DFT results

When BaIn2BiSb (P-3m1) is calculated with HSE06 with spin-orbit coupling, the bandgap calculated using HSE06 with SOC is 0.23 eV and the E<sub>inv</sub> (HSE06, negative for inverted bands) is -0.73 eV.